Simulation summary

crystal	case	theory	remark	net Cu growth per cycle (100 °C) [atoms/nm²]	net Cu growth per cycle (200 °C) [atoms/nm²]	net Cu growth per cycle (300 °C) [atoms/nm²]	net Cu growth per cycle (400 °C) [atoms/nm²]
thermal ALD of copper on Cu(111) with [CuCl]3 as the precursor and CH3CH(CH3)OH as the co-reactant	doses: 10 Pa for 2 s then 100 Pa for 10 s, with 5 s purges	a mean-field microkinetic model on RPBE//rev-vdW-DF2 (worse than guessing on published processes)	this model missed its lab check; growth may be false or begin too cold, as the functionals may put it too far downhill; no growth of Cu	0.00	0.00	0.00	0.00